Crystal	System	Method	Remark	Initial-state gallium 1s core-electron binding energy minus its mean value in the film without defects [eV]	Initial-state gallium 1s core-electron binding energy minus that of the same atom without the defect [eV]
amorphous InGaZnO4	Ga atom (bonded to 4 O; 3.22 Å from the defect) at interstitial H (charge -1; as H on metal; nearest metals Ga at 1.7 Å, Zn at 1.7 Å, Zn at 2.8 Å, Ga at 3.1 Å and Zn at 3.2 Å)	r²SCAN	not checked against measurements; a learned potential made the glass; usually not the lowest form at this charge; without the cell's charged background, about 0.2 eV higher per unit of positive charge; with the core hole its sign may differ	-0.18	-0.01